First-principles data

Within r2SCAN meta-GGA, Cu₂FeAlS₄ (I4̄2m) is found to have a density of 3.84 g/cm^3, a formation energy with respect to competing phases of 28 meV atom⁻¹ and an energy of cohesion of 4.21 eV/atom. Cu₂TiO₃(SeO₃) (P1̄) was studied in r2SCAN+rVV10, where its formation energy per atom equals -1.49 eV/atom. Within r2SCAN meta-GGA, MgCoC (P6₃/mmc) is found to have a formation energy per atom of 0.30 eV/atom. Within r2SCAN meta-GGA, Co₂NiCu₅ (R3̄m) (remark: the magnetic order is undecided) is found to have a maximum local magnetic moment of 1.96 Bohr magnetons, a μ_0M_s of 0.56 T, an absolute value of the spin polarization at E_F of 46 % and a lowest energy among non-FM spin configurations, referenced to FM of 3 meV per magnetic atom.